At the PET-MAD-S 1.6 (machine-learned potential) level, monoclinic Nb2WMo2 (space group C2/m, monoclinic) (uniaxial strain ε = +1.2% along [010]) shows an energy relative to the unstrained cell of 1.361 meV/atom and a uniaxial stress, positive in tension of 2.194 GPa.
According to PET-OMAD-S (machine-learned potential), monoclinic TaNbO5 (space group P21/m, monoclinic) (ε_biax = -1.5% in the (001) plane) has a volume of 13.5 Å³/atom.
At the PET-OMat-S (machine-learned potential) level, orthorhombic CoPtNiAl (space group Pmmm, orthorhombic) (remark: without LO-TO splitting) shows a highest zone-center phonon frequency of 306 cm-1.
According to hybrid DFT (HSE06), tetragonal KScSn2O6 (space group P4/mmm, tetragonal) has a calculated band gap of 2.71 eV.